Computed values

With DD-RSH-CAM, we obtain for a neutral O vacancy (site 1 of 3) in GeSi4O10 (F222) (30-atom cell) a theoretical largest energy gap near the Fermi level of 9.350 eV and a theoretical highest occupied to lowest unoccupied eigenvalue gap of 9.350 eV. With DFT (r2SCAN), we obtain for Ag3VS3Se (R3m) a direction-averaged hole mass m_h (harmonic mean) of 0.712 mₑ and a median energy of optical transitions of 4.025 eV.